## alpha-Ga2O3 (R-3c), C on Ga's site, charge +1, C relaxed off the site
DFT (r2SCAN) results
displacement of C from the lattice site: 0.85 Å

## substrate-free HfO$_2$ film 5 cation layers thick, cut parallel to the ($\bar{1}$11) plane of the monoclinic P21/c crystal, with 1 adsorbed HF per face in a 44 Å² surface unit cell
one-shot HSE06 on r2SCAN+rVV10 orbitals and geometries results
remark: this method missed its lab check; sensitive to the arrangement of H; the k-mesh can miss a band edge
ionisation energy (from the bulk band edge, face with the higher vacuum level): 8.33 eV
ionisation energy (from the bulk band edge, face with the lower vacuum level): 7.61 eV

## 2H-MoS$_2$, Ru-for-Mo substitution, atoms exchanged with reservoirs of the pure elements
hybrid DFT (HSE06) results
remark: a hybrid suits this metal reservoir poorly; not checked against measurements
formation energy with Fermi level in mid gap: 2.78 eV
most stable charge with Fermi level in mid gap: 0.00 e
formation energy with Fermi level at valence band top (charge +1): 2.46 eV
formation energy with Fermi level at valence band top (charge 0): 2.78 eV

## amorphous oxide with a metal composition of In:Ga:Zn = 1:3:6, Ga atom (bonded to 4 O; 3.82 Å from the defect) at interstitial H (charge +1; as a hydroxyl; nearest metals Zn at 2.4 Å, Zn at 2.5 Å, Zn at 2.5 Å, Zn at 2.6 Å and Ga at 2.8 Å)
DFT (r2SCAN) results
remark: such values missed their lab check; a learned potential made the glass
quadrupole coupling C_Q of ⁷¹Ga: 13.4 MHz
field-gradient asymmetry η: 0.53

## amorphous Al$_2$O$_3$ with 7.2×10¹⁴ OH/cm², reaction [C3H7O]* + MoO2Cl2 → Cl* + [C3H7O]MoO2Cl at a full inhibitor layer of isopropanol (bound by iPrOH + OH* → C3H7O* + H2O; 3.6 per nm²), 1.11 nm² surface unit cell
HSE06-D3(BJ)//r2SCAN+rVV10 results
remark: not checked against measurements; one patch of a glass that a learned potential made; the slab has a lower form
reaction energy (from the separated reactants to the separated products): 0.19 eV

## the reactant complex of the gas-phase protolysis Al(CH3CH(CH3)O)(CH3)2 + HCl → Al(CH3)2Cl + CH3CH(CH3)OH, singlet
ωB97X-D3(BJ) results
entropy at 298 K and 1 bar relative to the separated reactants: -143.3 J/(mol K)
total Hirshfeld charge on the first reactant's atoms: 0.11 e

## clean Cu(100), reaction HfCl4 → HfCl3* + Cl* at a full inhibitor layer of aniline (bound by aniline → C6H6N* + ½ H2; 3.9 per nm²), less one molecule per cell,, A = 1.01 nm², P = 10 Pa
transition-state theory on rev-vdW-DF2//r2SCAN+rVV10 results
remark: not checked against measurements; with estimated vibrations
Arrhenius activation energy of the reaction from the adsorbed state (250 °C): 0.64 eV
log10 of the rate constant of the reaction from the adsorbed state in s⁻¹ (250 °C): 7.0
log10 of the reverse rate constant in s⁻¹ (250 °C): 11.6
log10 of the forward rate per site in s⁻¹, ignoring the reverse reaction (250 °C): 4.1

## zinc blende GaAs, O-H pair ($\mathrm{O_{As}}$–$\mathrm{H_{i}}$), minimum-energy configuration at every charge state
DFT (r2SCAN) results
lowest principal value of the elastic dipole (positive if it expands the crystal) (charge 0): -11.7 eV
middle principal value of the elastic dipole (positive if it expands the crystal) (charge 0): -11.7 eV
highest principal value of the elastic dipole (positive if it expands the crystal) (charge 0): 6.6 eV

## N on O's site near the interface of amorphous Al2O3 on amorphous InGaZnO4, 2.5 Å into the amorphous InGaZnO4 from interface 1
hybrid DFT (HSE06) results
remark: one site in one model; the glass itself may hold the carrier; a nearby site is lower; a lower state of another sort isn't counted; includes a wider rearrangement of the stack; its depth differs with its charge; this method missed its lab check
transition level above valence band of amorphous InGaZnO4 (+3/+2): 1.69 eV

## Pt (Fm$\bar{3}$m), substitutional Sc on the Pt site at the maximum of the generalized stacking fault energy (GSFE) curve for 1/6[11$\bar{2}$] slip on the (111) plane
RPBE on r2SCAN geometries results
remark: not checked against measurements
segregation energy (on the site nearest the fault plane, negative if bound): -0.071 eV
segregation energy (on the lowest site near the fault, negative if bound): -0.111 eV

## electron-impact fragmentation of SbO(OH)$_2$ gas into the cation Sb(OH)$_2$⁺ and the atomic anion O⁻
CCSD(T)//ωB97X-D3(BJ) results
remark: not checked against measurements
thermochemical threshold energy at 0 K: 9.22 eV

## zinc blende AlAs, Ti at an interstitial site
DD-RSH-CAM results
remark: a lower state may be missing; a further charge may be stable; this method missed its lab check
highest stable charge: 2 e
lowest stable charge: 0.00 e

## amorphous In-Ga-Zn oxide (In:Ga:Zn = 3:1:2), O atom (bonded to 1 In, 1 Ga and 2 Zn; 2.71 Å from the defect) at an O vacancy holding one H (charge +1; as H on metal; the missing O was bonded to 3 In; nearest metals In at 2.1 Å, In at 2.2 Å, In at 2.6 Å, Zn at 3.3 Å and Zn at 3.5 Å)
DFT (r2SCAN) results
remark: such values missed their lab check; a learned potential made the glass; the sign means little, as η is near 1
quadrupole coupling C_Q of ¹⁷O: -3.77 MHz
field-gradient asymmetry η: 0.95

## amorphous SiO$_2$ with 4.1×10¹⁴ OH/cm², reaction O-H* + MoF6 → O-MoF5* + HF at a full inhibitor layer of ethanol (bound by EtOH + OH* → C2H5O* + H2O; 3.4 per nm²), less one molecule per cell,, A = 1.45 nm², P = 10 Pa
transition-state theory on optB88-vdW//r2SCAN+rVV10 results
remark: not checked against measurements; one patch of a glass that a learned potential made; the slab has a lower form; with estimated vibrations
log10 of the net rate per site in s⁻¹, ignoring competing reactions (250 °C): -3.8
log10 of the net rate per site in s⁻¹, ignoring competing reactions (400 °C): -3.2
log10 of the net rate per site in s⁻¹, ignoring competing reactions (550 °C): -2.7

## Zn at the Σ5 (210)[001] symmetric tilt grain boundary in fcc Ir, on Ir sites, solute coverage 3.03 atoms/nm²
r2SCAN + Landauer transport results
remark: this method missed its lab check on pure metals' clean boundaries; may not be converged
specific resistance added to the clean boundary's: 0.321 fΩ m²
specific resistance: 0.777 fΩ m²
mean electron reflection probability: 61.4 %
Landauer conductance per area: 0.7906 ×10¹⁵ S/m²

## Si(100)-(2×1) with two H per dimer, one on each dimer atom, reaction Si-H* + GeH4 → Si-GeH3* + H2, 1.18 nm² surface unit cell
r2SCAN+rVV10 results
H-H distance at the transition state (a bond that the reaction forms): 0.88 Å
Ge-Si distance at the transition state (a bond that the reaction forms): 3.10 Å
Si-H distance at the transition state (a bond that the reaction breaks): 1.90 Å
Ge-H distance at the transition state (a bond that the reaction breaks): 1.90 Å
lower bound on the transition state's imaginary frequency: 646 cm-1